CuGdGe24Si32P5H in P1 | HSEsol (remark: the magnetic order is undecided) | magnetic moment 0.11 μB/atom